crystal  space group  case  theory  lowest optical-branch frequency at the BZ center (negative for an imaginary mode) [1/cm]
TiSe2  -  two-dimensional (2D) nanosheet  GFN1-xTB (tight binding)  143.7
tetragonal Ba3O2Te  I4/mmm  -  SevenNet-0 (machine-learned potential)  -118.2
hexagonal TaC  P-6m2  lattice fixed to that of MoC  DFT (LDA)  607.1
rhombohedral BaTiO3  R3m  -1.6% biaxial strain in the (10-10) plane  DFT-PBE  141.8
hexagonal WSiC2  P6_3mc  biaxially strained by +3% in the (0001) plane, cell otherwise fixed  DFT-PBE  54.25
trigonal NbZr2Al3N6  P3m1  -  MACE-MPA-0 (machine-learned potential)  73.11
trigonal SnSiC2  P3m1  -  MACE-MPA-0 (machine-learned potential)  56.45
tetragonal Li2PbAl  P4/mmm  -  PET-OMAD-S (machine-learned potential)  -66.46
tetragonal La3Si2N3O4  I-4m2  -  SevenNet-0 (machine-learned potential)  90.96
cubic In2O  Pn-3m  -  MACE-MPA-0 (machine-learned potential)  -90.90
rhombohedral SrGeO3  R32  -  DFT-PBE  -48.85
1T-HfSe2  P-3m1  -  rev-vdW-DF2  94.14